## CsP3Rb4Sn (space group P2_1/c)
r2SCAN+rVV10 results
net magnetic moment μ: 0.00 μB/atom

## MnOsV2 (space group Fm-3m)
r²SCAN results
net magnetic moment μ: 0.14 μB/atom

## Dy2Ge2In (space group P4/mbm)
r²SCAN results
remark: 4f moments left out
net magnetic moment μ: 0.00 μB/atom

## Cs2Ge3Hf3O16RbSb (space group Pc)
r2SCANh results
net magnetic moment μ: 0.00 μB/atom

## Be4HgSeTe4 (space group R3m)
r²SCAN results
net magnetic moment μ: 0.00 μB/atom

## KPt2S3 (space group R-3m)
r2SCAN+rVV10 results
net magnetic moment μ: 0.00 μB/atom

## zinc zirconate (space group R-3c)
r2SCAN+rVV10 results
net magnetic moment μ: 0.00 μB/atom

## Bi5Ge3O30Pd2Sb5 (space group P312)
r2SCAN+rVV10 results
net magnetic moment μ: 0.00 μB/atom